According to r²SCAN ΔSCF on r²SCAN+rVV10 geometries, an O atom (bonded to H and C) of intact adsorbed acetic acid on bare Pd(111) (coverage 0.95 per nm²) has a binding energy of the O 1s photoemission line (zero at the Fermi level, calibrated using one measured line) of 533.00 eV. According to r²SCAN+rVV10 + transition-state theory with a kT/h prefactor, a Ge dangling bond (backed by two Si and one Ge) near the interface of SiO2 on relaxed Si0.75Ge0.25(001) (1.4 Å into the Si0.75Ge0.25 from interface 1, total charge 0, reaction: Ge• + H2O → Ge-OH + H) (remark: one path at one site in one model; the released atom ends up bonded, not free; more than one step, with one saddle converged; not checked against measurements) has a log10 kf (kf in s⁻¹, ZPE-corrected) at 125 °C of -4.9 and a log10 kf (kf in s⁻¹, ZPE-corrected) at 400 °C of 2.6. At the DFT (r2SCAN) level, B migration by the interstitial mechanism in Ta2N (P-31m) (at rest B takes a site of N and pushes that atom out, at the highest saddle for diffusion within the (001) plane, B next to 6 Ta) (remark: rough, from a coarse k-mesh) shows an Ω_rel of 7.5 Å3. At the r²SCAN+rVV10 level, one Cl2 molecule in amorphous SiO2 of ordinary density, built by bond switching (at one cell's lowest site, centred 3.1 Å from the nearest atom of the undisturbed glass, closest contact Cl to O 3.15 Å, at rest) (remark: the glass is a bond-switching model) shows an overall charge on the molecule by Bader partitioning of 0.01 e, a length of the intramolecular bond (r_intra) of 1.978 angstrom, a max. atomic displ. (host atoms) of 0.05 angstrom and a strain energy of the glass network of 0.02 eV. At the r²SCAN+rVV10//rev-vdW-DF2 level, NiI* on Al-terminated Ni2Al3(10-11) (remark: the same calculation in rev-vdW-DF2 missed its lab check) shows a formation energy w.r.t. Ni(s) + HI(g) + H2(g) of -2.56 eV. According to DD-PBE0 on HSE06 geometries, an O(i)-Y(Al) pair in α-Al2O3 (R-3c, No. 167) (charge +1, spin 1/2, about C1 symmetry, nucleus: Al with 6 O at 1.77 to 1.96 Å, 1.79 Å from the atom with the most spin) (remark: the isotropic part lacks core polarization) has a ²⁷Al Fermi contact coupling A_iso of -18.0 MHz and a ²⁷Al anisotropic hyperfine constant b (A∥ = a + 2b) of 1.52 MHz. According to DFT (r2SCAN), an ordered alloy with B on 1 of 8 Ga sites in GaAs (F-43m) (neutral Ga7BAs8 cell of symmetry F-43m, in tension along [111], other stresses relaxed) (remark: the structure may change to another form before the highest stress) has a volume change at 22.5% tensile strain of 18.9 %. At the HSE06 on r²SCAN geometries level, an O atom (bonded to 1 In and 2 Ga; 3.35 Å from the defect) at an O vacancy with one H 2.7 Å away (charge -1; as H on metal; the missing O was bonded to 2 In and 1 Zn; the metals nearest to the vacant site are Zn at 1.7 Å, In at 1.7 Å, In at 2.3 Å, Zn at 3.2 Å and In at 3.3 Å) in a-InGaZnO4 (low density, 5.53 g/cc) (remark: such values missed their lab check; a learned potential made the glass; metals trap two of the electrons, and in HSE06 such forms are almost never as stable as charge +1) shows a ¹⁷O NMR quadrupolar coupling parameter C_Q of 4.07 MHz. According to hybrid DFT (HSE06), interstitial-type O defect near the boundary of non-crystalline La2O3 on non-crystalline SiO2 (5.3 Å into amorphous La2O3 from interface 1, bonded to 3 La + 1 O at charge +2 and to 4 La at charge -2, EF at the VBM of amorphous La2O3, vs O2 molecules) (remark: one site in one model; includes a wider rearrangement of the stack; not checked against measurements) has a formation energy of the defect with charge q = -1 of 1.88 eV. According to DD-RSH-CAM, Re on Si's site in α-Si3N4 (P31c) (on the 6c site with 4 N neighbours at a mean 1.74 Å) (remark: spin-orbit coupling matters here, and is left out; less sure for a partly filled d or f shell) has an Ec − ε(3-/4-) of 1.05 eV. At the DFT (r2SCAN) level, an O atom (bonded to 3 In and 1 Zn; to 2 In and 1 Zn without the defect; 3.75 Å from the defect) at an O vacancy with one H 3.1 Å away (charge -1; as H on metal; the missing O was bonded to 1 Ga and 2 Zn; the metals nearest to the vacant site are Zn at 1.6 Å, Ga at 1.6 Å, Zn at 2.2 Å, Zn at 2.6 Å and In at 3.3 Å) in amorphous InGaZnO_x (In/Ga/Zn molar ratio 2/1/1) (remark: such values missed their lab check; a learned potential made the glass; the structure isn't a minimum in HSE06; it may ionize in a larger cell; metals trap two of the electrons, and in HSE06 such forms are almost never as stable as charge +1) shows a ¹⁷O NMR quadrupolar coupling parameter C_Q of -0.81 MHz and an electric-field-gradient (EFG) asymmetry η of 0.29. According to DFT (r2SCAN), B(i) in VSi2 (P6222, No. 180) (most favorable position, B surrounded by 4 Si and 4 V atoms) has a Bader charge on B of -2.44 e and a Bader atomic volume of boron of 12.8 Å3. At the PBE0-D3(BJ) on r²SCAN+rVV10 geometries level, the reaction Na-O + NH3 → Na-NH2 + H-O of one molecule with one Na-O bond in Na2Si2O5 (amorphous) (reacting bond 2.2 Å long, chosen for low transition-state and product energies, attacked atom Na bonded to 3 O, leaving atom O bonded to 1 Si and 2 Na, angles 87° and 145° to the bond) (remark: a learned potential made the glass) shows a calculated zone-centre energy gap of the cell prior to the molecule's arrival of 5.85 eV, a calculated cell bandgap at the Γ point with the molecule adjacent, prior to reaction of 5.87 eV, a calculated E_LUMO − E_HOMO at Γ for the TS cell of 4.60 eV and a calculated product-state energy gap of the cell at the Gamma point of 4.58 eV. At the r²SCAN+rVV10 level, the ligand transfer F* + AlH(CH3)2 → H* + AlF(CH3)2, which hands H to a top Zr atom (originally bonded to 5 F and 3 O) on ZrO2(-111) (monoclinic, fluorinated surface, 18.0 F/nm²) (1.33 nm² supercell) (remark: the saddle may be that of another motion; the starting site has a lower form; the surface is metastable, as it has a lower form) shows an interatomic H-Zr distance in the activated complex (bond made by the reaction) of 2.07 angstrom, an interatomic Al-F distance in the activated complex (bond made by the reaction) of 1.78 angstrom, an Al-H separation at the saddle point (bond broken in the reaction) of 2.73 angstrom and a lower bound on the imaginary frequency of the transition state of 49 cm-1. According to RPBE on r²SCAN+rVV10 geometries, one Cr atom on free-standing graphene with a single C vacancy under 2% biaxial tensile strain (remark: the same calculation in r2SCAN+rVV10 missed its lab check) has an energy of the lowest-energy site referenced to the adatom on the pristine sheet of -6.14 eV and an energy at the through-sheet saddle point with respect to an adatom on the defect-free sheet of -3.23 eV. According to HSE06 on r²SCAN+rVV10 geometries, polar orthorhombic Hf0.5Zr0.5O2 (space group Pca2_1) with 12.5% of the cations replaced by Sc and 6.25% by Mo (stress-free, one SQS (Hf13Zr13Sc4Mo2O64), homogeneous switching, polar layers become spacers and spacers become polar) (remark: another path to the same state is lower) has a calculated band gap Eg (at the transition state) of 3.40 eV. According to transition-state theory with Eckart tunneling on ωB97M-V//ωB97X-D3(BJ), the gas-phase silylation InF3 + SiH2Cl2 → In(SiHCl2)F2 + HF (remark: not checked against measurements) has a base-10 logarithm of the high-pressure-limit probability of reaction per collision at 100 °C of -16.9, a base-10 logarithm of the high-pressure-limit probability of reaction per collision at 200 °C of -14.3, a base-10 logarithm of the high-pressure-limit probability of reaction per collision at 300 °C of -12.6 and a base-10 logarithm of the high-pressure-limit probability of reaction per collision at 400 °C of -11.4. At the r²SCAN on r²SCAN+rVV10 geometries level, the reaction Si-C + HBr → Si-Br + H-C of one molecule with one Si-C bond in hydrogenated amorphous silicon carbide (SiC:H) with 42% H (modelled as Si40C44H60) (at one 1.9 Å bond picked for a low transition state, with the attacked Si bonded to 4 C, and the leaving C to 4 Si at angles of 84°, 104° and 136° to the bond) (remark: the same calculation in r2SCAN+rVV10 missed its lab check on reaction energies; the glass is a bond-switching model) shows an E(product) − E(empty glass) − E(free molecule) of 0.62 eV. According to HSE06 on r²SCAN geometries, a Zn atom (bonded to 5 O at 1.90 to 2.32 Å) in amorphous InGaZnO_x (In/Ga/Zn molar ratio 1/3/6) (no defects, quench #7) (remark: such values missed their lab check; a learned potential made the glass; the sign means little, as η is near 1) has a C_Q (e²qQ/h) of ⁶⁷Zn of -14.1 MHz. At the optB88-vdW//rev-vdW-DF2 level, the reaction SiCl4* → SiCl3* + Cl* on Si-terminated PtSi(011) (axes b < a < c) precovered with 5.1 Cl per nm² (1.58 nm² cell) (remark: not checked against measurements; the surface itself rearranges; the layer rearranges into a higher form than its reference, and a lower one may exist) shows a ΔE_rxn (species adsorbed separately) of 1.07 eV. According to r²SCAN on PBEsol geometries, randomly distributed substitutional I on Al sites in Al (Fm-3m, No. 225) (defect-to-lattice-site ratio 5.8:100) (remark: the lattice partly rebuilt itself on relaxing; a cell changed shape, which a film might not allow) has an electronic density of states at the Fermi energy, N(EF) of 0.38 states/(eV atom). At the RPBE level, substitutional Al on the Si sublattice at the (211) twin boundary in C11b WSi2 (solute coverage of one atom per 0.85 nm²) (remark: not checked against measurements) shows an E_seg,min (from a substitutional site in bulk WSi2, negative if bound) of -0.46 eV. At the DD-PBE0 on HSE06 geometries level, O on N's site next to a vacancy of B in h-BN (P63/mmc) (at the measured lattice, charge -1, spin 1/2, about C2v symmetry, nucleus: B with 3 N at 1.40 to 1.49 Å, 1.4 Å from the atom with the most spin, mean of 2 alike) shows an a_iso(¹¹B) of 9.17 MHz, a ¹¹B anisotropic hyperfine constant b (A∥ = a + 2b) of 5.25 MHz, a ¹¹B nuclear quadrupole coupling eQV_zz/h of 3.43 MHz and a spin-up minus spin-down electron count in the atom's Voronoi cell of 0.011 electrons. At the optB88-vdW//rev-vdW-DF2 level, the reaction Al(N(CH3)2)3* → Al(N(CH3)2)2* + N(CH3)2* on Al/Ni-terminated NiAl(110) precovered with 3.0 (Cp) per nm² (supercell area of 1.64 nm²) (remark: the same calculation in rev-vdW-DF2 missed its lab check on clean surfaces' barriers; the layer rearranges into a higher form than its reference, and a lower one may exist; it binds differently on the clean surface) shows a difference in gas-referenced transition-state energy between the covered and clean surfaces (covered − clean) of 1.59 eV.